monoclinic HfO$_{2}$ (space group P2$_{1}$/c), complex formed by tin substituting for hafnium and fluorine substituting for oxygen, charge 0, spin 1/2, on the O site with 3 Hf at a mean 2.08 Å, about C1 symmetry, nucleus: Hf with 7 O at 2.01 to 2.29 Å, 3.84 Å from the atom with the most spin by HSE06 (remark: this charge is never the stable one; the isotropic part lacks core polarization) => principal component of A(¹⁷⁷Hf) with the smallest absolute value 6.37 MHz, hafnium-177 hyperfine interaction tensor eigenvalue with the middle absolute value 6.94 MHz, ¹⁷⁷Hf principal hyperfine coupling constant (largest in magnitude) 8.27 MHz